Calculated properties

Formula & Space group & Case & Functional & Result \\
\hline
Ca2Au2AsP & P3m1 & +5.4% shear strain between [0001] and [11-20] & HSE06 & total energy per atom referenced to zero strain 4.809 meV per atom; shear stress σ$_s$ 1.360 GPa \\
MoO3 & P63 & -1.2% biaxial strain in the (10-10) plane & r2SCAN & total energy per atom referenced to zero strain 2.115 meV per atom; avg. in-plane stress (+ = tension) -2.354 GPa \\
PbTe & P6$_3$/mmc & under uniaxial strain of +1.6% in the [11$\bar{2}$0] direction, other dimensions fixed & GAM & total energy per atom referenced to zero strain 1.168 meV per atom; σ$_{uniaxial}$ (tensile > 0) 0.693 GPa \\
MgBi$_2$HfO$_6$ & R3 & strained +3% in shear between [11$\bar{2}$0] and [0001] & MS0 & total energy per atom referenced to zero strain 1.728 meV per atom; shear stress σ$_s$ 1.232 GPa \\